First-principles data

MnCo₄Ge₆ [I4̄2m, tetragonal], gallium dopant on a germanium site (Ga_Ge) (4-fold site), 1-in-18 replacement by PBEsol+DMFT → largest lasting moment of a d shell in the paramagnet 3.974 μB, largest instantaneous moment of a d shell 4.058 μB
Mn2FePd3Ni6 [Amm2], neutral Mn-on-Pd antisite (next to 2 Fe, 2 Mn, 6 Ni and 2 Pd), 24-atom cell by HSE06 → density of states within about 0.4 eV of the Fermi level 0.255 states/eV per atom, spin polarisation near the Fermi level -10.63 %, net spin moment of the cell 37.9 μB, largest spin moment on one atom 4.100 μB
TlHfSe2Cl [P21/m], Sb substituting for Se (3-fold site), 1 in 16 by r²SCAN → lattice constant a 8.704 Å, lattice constant b 3.870 Å, lattice constant c 8.944 Å, mean distance from the doped site to its 3 nearest neighbours 2.921 Å, change in volume per atom -0.022 %
In₄Ga₂N₅As [P1, triclinic], silicon dopant on a gallium site (Si_Ga) (4-fold site), 1-in-4 replacement by r²SCAN → substitution energy -0.03 eV
MgCu₅ [F4̄3m, cubic], neutral magnesium on the copper site (Mg_Cu) (6-fold site), supercell of 48 atoms, under copper-rich conditions by r2SCAN+D4 → formation energy 0.37 eV
Zr₃Se₄Te₂, neutral missing selenium atom (V_Se) (site 1 of 2) in a sheet, simulation box of 27 atoms by r²SCAN → height between the outermost atoms 3.819 Å, mean outward shift of the defect site's first shell of neighbours 0.370 Å, largest shift of a host atom 0.378 Å
Y₂Pd₆B [P4/mmm, tetragonal], neutral missing palladium atom (V_Pd) (13-fold site), 36-atom supercell, elemental reference states by SevenNet-l3i5 (machine-learned potential) → formation energy 1.74 eV
La₃AgSnS₇ [P6₃, hexagonal], arsenic dopant on a sulfur site (As_S) (site 3 of 3), 1-in-28 replacement by SevenNet-0 (machine-learned potential) → substitution energy 2.00 eV
CaTlTeI, bromine dopant on an iodine site (Br_I) in a sheet, 1-in-9 replacement by LDA (remark: doubtful) → electron affinity 3.97 eV
(110)-oriented Ti₄FeRh surface [P4/mmm, tetragonal], 8.5 Å thick film by r²SCAN → mean distance to the nearest neighbour 2.504 Å, distance between the film's outermost nuclei 6.397 Å, shortest distance between two atoms 2.402 Å
(100)-oriented VO surface [P4/nmm, tetragonal], 7.0 Å thick film by HSE06 → theoretical band gap 0.00 eV
(110)-oriented ordered MoGe₀.₅Si₁.₅ surface [P4mm, tetragonal], 9.1 Å thick film by PBEsol → density of states within about 0.2 eV of the Fermi level 0.473 states/eV per atom
Lu₅Ga₃O [Fmmm, orthorhombic], neutral missing gallium atom (V_Ga) (14-fold site), 36-atom supercell, elemental reference states by PBEsol → formation energy 3.20 eV
ZrPdNiSn [F4̄3m, cubic], tantalum dopant on a zirconium site (Ta_Zr), 1-in-8 replacement by SOGGA → density of states within about 0.4 eV of the Fermi level 0.497 states/eV per atom
ScPtGa [Pnma] by HSE06 (remark: doubtful: it includes the strain energy of another functional's geometry) → formation energy -1.23 eV/atom
WMoSe2Te2, neutral Te vacancy in a sheet, 36-atom cell by HSE06 (remark: doubtful) → ionization potential 5.38 eV